r2SCAN run on amorphous In-Ga-Zn-O (In:Ga:Zn = 3:1:1), O atom (bonded to 2 In and 1 Ga; 2.83 Å from the defect) at an O vacancy holding one H (charge +1; as H on metal; the missing O was bonded to 3 In and 1 Ga; nearest metals Ga at 2.0 Å, In at 2.3 Å, In at 2.4 Å, In at 2.5 Å and In at 2.9 Å) (remark: not checked against measurements; a learned potential made the glass; without the cell's charged background, about 0.2 eV higher per unit of positive charge; with the core hole its sign may differ) finished: initial-state ΔBE(O 1s) vs. the O mean in the defect-free film = 0.52 eV, initial-state ΔBE(O 1s) vs. the same atom without the defect = 0.31 eV
r2SCAN run on a-InGaZnO4, O atom (bonded to 2 In, 1 Ga and 1 Zn; to 2 In and 1 Ga without the defect; 3.20 Å from the defect) at interstitial H (charge -1; as H on metal; nearest metals In at 1.8 Å, In at 1.9 Å, Ga at 3.1 Å, Ga at 3.2 Å and Zn at 3.4 Å) (remark: not checked against measurements; a learned potential made the glass; usually not the lowest form at this charge; includes a lasting rearrangement of the glass; without the cell's charged background, about 0.2 eV higher per unit of positive charge; with the core hole its sign may differ) finished: initial-state ΔBE(O 1s) vs. the O mean in the defect-free film = -0.17 eV, initial-state ΔBE(O 1s) vs. the same atom without the defect = 0.24 eV
r2SCAN run on amorphous In-Ga-Zn-O (In:Ga:Zn = 4:2:3), O atom (bonded to 1 In and 3 Zn; 2.95 Å from the defect) at interstitial H (charge +1; as a hydroxyl; nearest metals Zn at 2.3 Å, Zn at 2.6 Å, Zn at 2.7 Å, In at 2.8 Å and In at 2.8 Å) (remark: not checked against measurements; a learned potential made the glass; without the cell's charged background, about 0.2 eV higher per unit of positive charge; with the core hole its sign may differ) finished: initial-state ΔBE(O 1s) vs. the O mean in the defect-free film = 0.27 eV, initial-state ΔBE(O 1s) vs. the same atom without the defect = 0.04 eV
r2SCAN run on amorphous In-Ga-Zn-O (In:Ga:Zn = 4:1:1), O atom (bonded to 4 In; 3.92 Å from the defect) at an O vacancy holding one H (charge -1; as H on metal; the missing O was bonded to 4 In; nearest metals Ga at 1.7 Å, In at 1.7 Å, In at 1.8 Å, In at 3.2 Å and Zn at 3.6 Å) (remark: not checked against measurements; a learned potential made the glass; it may ionize in a larger cell; metals trap two of the electrons, and in HSE06 such forms are almost never as stable as charge +1; without the cell's charged background, about 0.2 eV higher per unit of positive charge; with the core hole its sign may differ) finished: initial-state ΔBE(O 1s) vs. the O mean in the defect-free film = 0.25 eV, initial-state ΔBE(O 1s) vs. the same atom without the defect = 0.17 eV
r2SCAN run on amorphous In-Ga-Zn-O (In:Ga:Zn = 2:2:1), O atom (bonded to 2 Ga and 2 Zn; 3.25 Å from the defect) at interstitial H (charge +1; as a hydroxyl; nearest metals Ga at 2.4 Å, Zn at 2.6 Å, In at 2.7 Å, Ga at 2.8 Å and In at 2.9 Å) (remark: not checked against measurements; a learned potential made the glass; without the cell's charged background, about 0.2 eV higher per unit of positive charge; with the core hole its sign may differ) finished: initial-state ΔBE(O 1s) vs. the O mean in the defect-free film = 1.14 eV, initial-state ΔBE(O 1s) vs. the same atom without the defect = -0.02 eV
r2SCAN run on amorphous In-Ga-Zn-O (In:Ga:Zn = 1:1:4), O atom (bonded to 2 In and 1 Zn; 3.18 Å from the defect) at an O vacancy holding one H (charge +1; as H on metal; the missing O was bonded to 4 Zn; nearest metals Zn at 1.9 Å, Zn at 2.1 Å, Zn at 2.4 Å, Zn at 2.8 Å and Zn at 2.9 Å) (remark: not checked against measurements; a learned potential made the glass; without the cell's charged background, about 0.2 eV higher per unit of positive charge; with the core hole its sign may differ) finished: initial-state ΔBE(O 1s) vs. the O mean in the defect-free film = 0.11 eV, initial-state ΔBE(O 1s) vs. the same atom without the defect = -0.22 eV
r2SCAN run on a-InZnO (In:Zn = 1:1), O atom (bonded to 3 In; to 2 In and 2 Zn without the defect; 2.15 Å from the defect) at an O vacancy (charge +2; the missing O was bonded to 2 In and 1 Zn; nearest metals In at 2.0 Å, In at 2.1 Å, Zn at 2.8 Å, Zn at 3.3 Å and Zn at 3.5 Å) (remark: not checked against measurements; a learned potential made the glass; without the cell's charged background, about 0.2 eV higher per unit of positive charge; with the core hole its sign may differ) finished: initial-state ΔBE(O 1s) vs. the O mean in the defect-free film = 0.01 eV, initial-state ΔBE(O 1s) vs. the same atom without the defect = 0.24 eV
r2SCAN run on a-Ga2O3, O vacancy holding two H (charge +2) (remark: not checked against measurements; a learned potential made the glass; without the cell's charged background, about 0.2 eV higher per unit of positive charge; with the core hole its sign may differ) finished: defect-induced change in the average initial-state 1s binding energy of the same non-hydroxyl oxygen atoms within 4 Å of the defect (mean across 4 sites) = 0.23 eV, defect-induced change in the average initial-state 1s binding energy of the same non-hydroxyl oxygen atoms within 4 Å of the defect (minimum across 4 sites) = 0.14 eV, initial-state O 1s binding energy shift (averaged over non-hydroxyl O within 4 Å of the defect, relative to the same atoms in the defect-free structure, maximum of 4 sites) = 0.28 eV
r2SCAN run on a-InZnO (In:Zn = 2:1), O atom (bonded to 3 In and 2 Zn; 3.05 Å from the defect) at an O vacancy (charge 0; the missing O was bonded to 3 In; nearest metals In at 1.6 Å, In at 2.0 Å, In at 2.3 Å, In at 3.6 Å and In at 3.6 Å) (remark: not checked against measurements; a learned potential made the glass; it may ionize in a larger cell; with the core hole its sign may differ) finished: initial-state ΔBE(O 1s) vs. the O mean in the defect-free film = -0.11 eV, initial-state ΔBE(O 1s) vs. the same atom without the defect = 0.14 eV
r2SCAN run on amorphous In-Zn oxide (In:Zn = 5:1), O atom (bonded to 4 In; to 3 In without the defect; 2.53 Å from the defect) at an O vacancy holding one H (charge +1; as H on metal; the missing O was bonded to 4 In; nearest metals In at 2.2 Å, In at 2.3 Å, In at 2.5 Å, In at 2.7 Å and Zn at 2.9 Å) (remark: not checked against measurements; a learned potential made the glass; without the cell's charged background, about 0.2 eV higher per unit of positive charge; with the core hole its sign may differ) finished: initial-state ΔBE(O 1s) vs. the O mean in the defect-free film = -0.23 eV, initial-state ΔBE(O 1s) vs. the same atom without the defect = -0.24 eV
r2SCAN run on amorphous In-Ga-Zn oxide (In:Ga:Zn = 5:1:3), O atom (bonded to 4 In; 3.70 Å from the defect) at interstitial H (charge +1; as a hydroxyl; nearest metals Zn at 2.4 Å, In at 2.6 Å, Ga at 2.6 Å, In at 2.8 Å and In at 3.1 Å) (remark: not checked against measurements; a learned potential made the glass; without the cell's charged background, about 0.2 eV higher per unit of positive charge; with the core hole its sign may differ) finished: initial-state ΔBE(O 1s) vs. the O mean in the defect-free film = 0.64 eV, initial-state ΔBE(O 1s) vs. the same atom without the defect = 0.12 eV
r2SCAN run on amorphous In-Ga-Zn-O (In:Ga:Zn = 1:2:1), O atom (bonded to 2 Ga and 1 Zn; 2.74 Å from the defect) at an O vacancy (charge +2; the missing O was bonded to 1 In and 2 Ga; nearest metals Ga at 2.1 Å, In at 2.4 Å, Ga at 2.5 Å, Ga at 3.2 Å and Ga at 3.4 Å) (remark: not checked against measurements; a learned potential made the glass; without the cell's charged background, about 0.2 eV higher per unit of positive charge; with the core hole its sign may differ) finished: initial-state ΔBE(O 1s) vs. the O mean in the defect-free film = 0.15 eV, initial-state ΔBE(O 1s) vs. the same atom without the defect = 0.32 eV
r2SCAN run on amorphous In-Ga-Zn-O (In:Ga:Zn = 1:3:2), O atom (bonded to 2 Ga and 1 Zn; 3.81 Å from the defect) (the higher in shift of 2 such) at an O vacancy holding one H (charge -1; as H on metal; the missing O was bonded to 3 Ga; nearest metals Ga at 1.4 Å, In at 2.1 Å, Zn at 2.4 Å, Ga at 3.3 Å and Ga at 3.4 Å) (remark: not checked against measurements; a learned potential made the glass; metals trap two of the electrons, and in HSE06 such forms are almost never as stable as charge +1; without the cell's charged background, about 0.2 eV higher per unit of positive charge; with the core hole its sign may differ) finished: initial-state ΔBE(O 1s) vs. the O mean in the defect-free film = 0.18 eV, initial-state ΔBE(O 1s) vs. the same atom without the defect = 0.01 eV
r2SCAN run on amorphous In-Zn oxide (In:Zn = 1:2), O atom (neighbours In at 2.09 Å (which has 5 O), In at 2.13 Å (6 O), In at 2.27 Å (6 O), Zn at 2.30 Å (5 O)), defect-free, quenched sample 2 (remark: not checked against measurements; a learned potential made the glass) finished: initial-state ΔBE(O 1s) vs. the O mean in the defect-free film = 0.12 eV
r2SCAN run on amorphous In-Ga-Zn-O (In:Ga:Zn = 1:1:2), O atom (bonded to 1 In and 3 Zn; 3.82 Å from the defect) at interstitial H (charge -1; as H on metal; nearest metals In at 1.8 Å, In at 2.0 Å, In at 2.9 Å, Zn at 3.0 Å and Zn at 3.0 Å) (remark: not checked against measurements; a learned potential made the glass; usually not the lowest form at this charge; includes a lasting rearrangement of the glass; without the cell's charged background, about 0.2 eV higher per unit of positive charge; with the core hole its sign may differ) finished: initial-state ΔBE(O 1s) vs. the O mean in the defect-free film = 0.01 eV, initial-state ΔBE(O 1s) vs. the same atom without the defect = 0.03 eV
r2SCAN run on amorphous In-Ga-Zn-O (In:Ga:Zn = 10:1:1), O atom (bonded to 4 In; 2.96 Å from the defect) (the lower in shift of 2 such) at an O vacancy (charge 0; the missing O was bonded to 3 In; nearest metals In at 1.7 Å, In at 2.1 Å, In at 2.1 Å, In at 3.1 Å and In at 3.6 Å) (remark: not checked against measurements; a learned potential made the glass; with the core hole its sign may differ) finished: initial-state ΔBE(O 1s) vs. the O mean in the defect-free film = 0.12 eV, initial-state ΔBE(O 1s) vs. the same atom without the defect = 0.15 eV